When a C atom (in CH3; bonded to 3 H, and to 3 Rh of the surface; one of 2 alike) of reacted InMe3 (split into CH3In (on Rh) and 2 × CH3 (on Rh)) on bare Rh(111) surface (coverage 1.01 per nm²) is calculated with RPBE ΔSCF on r²SCAN+rVV10 geometries (remark: not checked against measurements; other products may be lower), the core-level C 1s binding-energy shift (relative to C bonded to 3 H and In in gaseous InMe3, after adding the adsorbate-free surface's work function) is -0.21 eV. We ran HSE06 ΔSCF on r²SCAN+rVV10 geometries on a C atom (bonded to 2 H and 2 C; one of 2 alike) of intact adsorbed butanal on (-111)-oriented monoclinic HfO₂ after surface hydroxylation (2.3 × 10¹⁴ terminal and 2.3 × 10¹⁴ bridging OH groups/cm²) (coverage 0.76 per nm²) (remark: not checked against measurements; a bond of the surface opens) and found that its core-level C 1s binding-energy shift (relative to C bonded to 2 H and 2 C in gaseous butanal, 1.52 and 1.52 Å from its heavy neighbours) is -1.19 eV.